DFT results

Ca2SnO4 in Pbam; G0W0@r2SCAN (with r2SCAN's spin-orbit coupling added); calculated least direct gap by G0W0 with spin-orbit coupling 5.21 eV; calculated excess of the least direct gap over the band gap by G0W0 with spin-orbit coupling 0.03 eV
SiB144O23 in P3m1, no. 156, no spin; r2SCAN; volume 7 Å³/atom
TiNbIr2B5 in P-3m1, no. 164; r2SCAN; shear modulus 119 GPa; Young's modulus 309 GPa
TaNb4S4 in I4/m; PBEsol; magnetic moment 0.0 μB/atom
Hf2Zr5B4N4 in P6_3/mmc, no. 194; r2SCAN; density 8.41 g/cm³; cohesive energy 7.15 eV/atom; states at Fermi level 0.201 per eV per atom
NaSnN in P63mc; r2SCAN+rVV10; density 4.96 g/cm³; energy above competing phases 18 meV/atom; cohesive energy 3.34 eV/atom
IrCu(0001) in R-3m, no. 166, slab: large; r2SCAN; adsorption energy of N by r2SCAN -0.60 eV; adsorption energy of O by r2SCAN 0.26 eV; adsorption energy of N less that of O by r2SCAN -0.85 eV
Li2Sr3Al2ON4 in P2_1/c, no. 14; an estimate of Ce³⁺'s light (r2SCAN+U ΔSCF and a learned potential's force constants); estimated Stokes shift of Ce³⁺ 0.29 eV; estimated width of each of Ce³⁺'s two emission bands at 300 K 223 meV
PrIr4Hg2B2 in P6/mmm, no. 191; r2SCAN; volume 17 Å³/atom
Cs3Ge13Si4 in Fd-3m, no. 227; r2SCAN; bulk modulus 43 GPa
cubic zirconium vanadate in Pa-3, no. 205; HSE06; formation energy -2.8 eV/atom
chalcopyrite LiGaTe2 in I-42d, against: water; G0W0@r2SCAN; calculated band gap by G0W0 2.95 eV [observed: band gap = 2.31 eV (chalcopyrite)]
NaBTeO5 in C2/c; DD-RSH-CAM with spin-orbit coupling; calculated band gap 5.8 eV
NaZnGa3GeTe4 in P2_13, no. 198; a learned potential, on slabs that it relaxed and DFT didn't; mean surface energy of the equilibrium shape, from slabs that a learned potential relaxed and DFT didn't 0.46 J/m²; share of the equilibrium shape on its main form of face, from slabs that a learned potential relaxed and DFT didn't 85 %; flatness of the equilibrium shape, from slabs that a learned potential relaxed and DFT didn't 1; elongation of the equilibrium shape, from slabs that a learned potential relaxed and DFT didn't 1; sphericity of the equilibrium shape, from slabs that a learned potential relaxed and DFT didn't 0.93
Ga2AlP3(110) in Cmc2_1, no. 36; r2SCAN; surface energy 0.8 J/m2
KTi3N4 in P3m1, no. 156; r2SCAN; bulk modulus 179 GPa
ordered SnSe0.75S1.25 in R3m, no. 160; r2SCAN+rVV10; formation energy -0.5 eV/atom
CoIr2B2 in R-3m, no. 166; r2SCAN; volume 11 Å³/atom
W7TcSi2 in P4/mmm; r2SCAN; shear modulus 168 GPa; Young's modulus 423 GPa
ScHfOs2(211) in Fm-3m, no. 225; r2SCAN; work function 3.8 eV
BaSrSn2Se4 in P2, (001) surface; r2SCAN+rVV10; surface energy 0.3 J/m2
La3RhO7 in Cmcm, no. 63; r2SCAN; shear modulus 55 GPa; Young's modulus 143 GPa
Ca5Ag2Sn4(401) in Pbam, no. 55; r2SCAN; surface energy 0.6 J/m2
germanium-III; HSE06; magnetic moment 0.0 μB/atom
K6Li4Ba5Mg5H30 in P1, no. 1; r2SCAN; electronic permittivity by r2SCAN 3.65
CaSb2O4 in Pbcm, no. 57; r2SCAN; density 4.81 g/cm³; cohesive energy 4.67 eV/atom
TlScS2 in R-3m, no. 166, elements: metals; r2SCAN+rVV10; energy of the cheapest swap of two unlike atoms 3.83 eV
AgAlF6 in R-3, no. 148; r2SCAN+rVV10; volume 11 Å³/atom
Mg2HfSn2Se8 in P21; HSE06; calculated least direct gap 1.65 eV
Cs2Pt4Ge3Si in Cmcm, no. 63; r2SCAN; volume 26 Å³/atom
ordered CdSe0.75S0.25 in P-43m, no. 215; r2SCAN; magnetic moment 0.0 μB/atom
Ta3NbMn4Co8Sb8 in C2, no. 5; r2SCAN; largest atomic moment 3.94 μB; magnetisation 0.45 T; size of the spin polarisation at Fermi level 100 %; lead of parallel spins over the best other order 62 meV per magnetic atom